Simulation summary

reaction MoHCp2* → MoH(Cp)* + (Cp)* on Mo(111) / optB88-vdW//rev-vdW-DF2 (remark: the same calculation in rev-vdW-DF2 missed its lab check; the barrier may be too low, as DFT didn't follow the whole path; the barrier may be far too high, as the path may not begin at the reactant's lowest pose) / reaction barrier measured from the adsorbed reactant: 0.87 eV
bond scission of adsorbed CH3CHCHC that gives CH2CHCHC* and H* on ruthenium (0001) / optB88-vdW//rev-vdW-DF2 (remark: the same calculation in rev-vdW-DF2 missed its lab check) / reaction barrier measured from the adsorbed reactant: 0.43 eV